First-principles data

## Ti2V2O7 (space group P-1), (010)-oriented surface, 5.0 Å thick film
HSE06 results
remark: doubtful: the reference from which the result counts may be unsound
surface energy: 0.62 J/m²